Calculated properties

reaction Ru(acac)3* + H* → Ru(acac)2* + Hacac* on Ru(0001), Hacac: acetylacetone (enol), acac: acetylacetonate by optB88-vdW//rev-vdW-DF2 (remark: the same calculation in rev-vdW-DF2 missed its lab check; an adsorbed state has a lower form, perhaps behind a barrier; only an estimate, as no saddle converged) → activation barrier with respect to the separately adsorbed reactants 0.93 eV
the reaction CH2CHCH2* + O* → CH2CCH2* + OH* on Mo(321) by optB88-vdW//rev-vdW-DF2 (remark: the same calculation in rev-vdW-DF2 missed its lab check) → activation barrier with respect to the separately adsorbed reactants 1.74 eV